Computed values

## MnCO3 [R-3c], at 5 GPa
DFT (PBEsol) results
lowest optical phonon at the zone centre (negative if imaginary): 140.4 cm⁻¹

## PdRuSi (palladium ruthenium silicide) [Amm2]
PET-OMat-S (machine-learned potential) results
lowest optical phonon at the zone centre (negative if imaginary): 45.69 cm⁻¹

## Mg4HfTiO8 (magnesium hafnium titanium oxide) [C2/m]
MACE-MPA-0 (machine-learned potential) results
lowest optical phonon at the zone centre (negative if imaginary): 79.73 cm⁻¹

## AuCrO2 (gold chromium oxide) [R-3m]
r2SCAN meta-GGA results
remark: not the ground state
lowest optical phonon at the zone centre (negative if imaginary): 114.9 cm⁻¹

## YOs3AlSi (yttrium osmium aluminum silicide) [P6_3/mmc]
MACE-MPA-0 (machine-learned potential) results
lowest optical phonon at the zone centre (negative if imaginary): -53.80 cm⁻¹

## GaAl3N4 (gallium aluminum nitride) [P-4m2]
DFT (PBEsol) results
lowest optical phonon at the zone centre (negative if imaginary): 181.6 cm⁻¹
mean electronic relative permittivity: 4.896
long-wavelength refractive index (mean over directions): 2.213
birefringence (extraordinary less ordinary index): -0.001

## 3R graphite (C), biaxial ε∥ = +1%, (0001) plane
r2SCAN+rVV10 results
lowest optical phonon at the zone centre (negative if imaginary): 877.0 cm⁻¹

## intermetallic AuCu2 [P-3m1]
revPBE results
lowest optical phonon at the zone centre (negative if imaginary): 60.65 cm⁻¹

## MgCdZnTe3 (magnesium cadmium zinc telluride) [P3m1]
DFT (PBEsol) results
lowest optical phonon at the zone centre (negative if imaginary): 26.02 cm⁻¹

## intermetallic NiAl [R-3m], biaxial ε∥ = -0.8%, (0001) plane
EAM (force field) results
lowest optical phonon at the zone centre (negative if imaginary): 195.7 cm⁻¹

## intermetallic PdBi [P6_3/mmc]
PET-OMat-S (machine-learned potential) results
lowest optical phonon at the zone centre (negative if imaginary): 74.91 cm⁻¹

## Ge9Si [I-4m2]
PBE+D3(BJ) results
lowest optical phonon at the zone centre (negative if imaginary): 60.83 cm⁻¹

## GeWO5 [I4mm]
PET-OMat-S+D3(BJ) (machine-learned potential) results
lowest optical phonon at the zone centre (negative if imaginary): -180.0 cm⁻¹

## KRbAu2 [Fm-3m], -2.4% biaxial strain in the (001) plane
DFT (PBE) results
lowest optical phonon at the zone centre (negative if imaginary): 30.66 cm⁻¹

## TiSnS4 [P-3m1], +0.8% biaxial strain in the (0001) plane
PET-MAD-S 1.6+D3(BJ) (machine-learned potential) results
lowest optical phonon at the zone centre (negative if imaginary): 32.94 cm⁻¹

## anti-CdI2-type Ag2O, biaxial ε∥ = +1.5%, (0001) plane
DFT (PBEsol) results
lowest optical phonon at the zone centre (negative if imaginary): 131.8 cm⁻¹

## Pt3Hg [Pm-3m], -0.8% biaxial strain in the (111) plane
DFT (PBEsol) results
lowest optical phonon at the zone centre (negative if imaginary): 101.8 cm⁻¹

## MoWS2Se2 [R3m]
PBE+D3(BJ) results
lowest optical phonon at the zone centre (negative if imaginary): 30.28 cm⁻¹

## hcp Cd, biaxial ε∥ = -4.5%, (10-10) plane
r2SCAN meta-GGA results
remark: doubtful
lowest optical phonon at the zone centre (negative if imaginary): 20.62 cm⁻¹

## HfPtS4 (hafnium platinum sulfide) [P2/m], +1.5% equibiaxial strain in (100), other strain components zero
PBE+D3(BJ) results
lowest optical phonon at the zone centre (negative if imaginary): -75.38 cm⁻¹

## InSb (indium antimonide), biaxial ε∥ = +2%, (001) plane
DFT (PBEsol) results
remark: doubtful: differences from other cells or methods may come from unequal k-meshes, smearings or other settings
lowest optical phonon at the zone centre (negative if imaginary): 168.4 cm⁻¹

## CdBeF4 (cadmium beryllium fluoride) [Cmmm]
PBE+U results
lowest optical phonon at the zone centre (negative if imaginary): -451.6 cm⁻¹

## WC-type NbN [P-6m2], biaxial ε∥ = +1.5%, (11-20) plane
SevenNet-l3i5 (machine-learned potential) results
lowest optical phonon at the zone centre (negative if imaginary): 421.5 cm⁻¹

## wurtzite MgTe
r2SCAN meta-GGA results
lowest optical phonon at the zone centre (negative if imaginary): 41.65 cm⁻¹
mean electronic relative permittivity: 4.947

## CdBr2, sheet, -0.75% biaxial strain in its plane
PET-OMat-S (machine-learned potential) results
lowest optical phonon at the zone centre (negative if imaginary): 69.22 cm⁻¹

## GeC, ultrathin sheet
DFT (PBEsol) results
lowest optical phonon at the zone centre (negative if imaginary): 284.9 cm⁻¹

## intermetallic RuMnPtNi [Pmmm]
SevenNet-0 (machine-learned potential) results
lowest optical phonon at the zone centre (negative if imaginary): 63.12 cm⁻¹

## Al2PAs [R3m], uniaxial strain ε = +1.5% along [11-20]
GFN1-xTB (tight binding) results
lowest optical phonon at the zone centre (negative if imaginary): 65.79 cm⁻¹

## AlBNSb [P-6m2]
r2SCAN+D3(BJ) results
lowest optical phonon at the zone centre (negative if imaginary): -220.6 cm⁻¹

## Sn3SiC4 [P-43m]
optB86b-vdW results
lowest optical phonon at the zone centre (negative if imaginary): 136.5 cm⁻¹

## SnSi3Ge4 [P-4m2], uniaxial strain ε = +0.8% along [001]
DFT (PBE) results
lowest optical phonon at the zone centre (negative if imaginary): 55.08 cm⁻¹

## W2SSe2Te [Cm]
MACE-MPA-0+D3(BJ) (machine-learned potential) results
lowest optical phonon at the zone centre (negative if imaginary): 89.16 cm⁻¹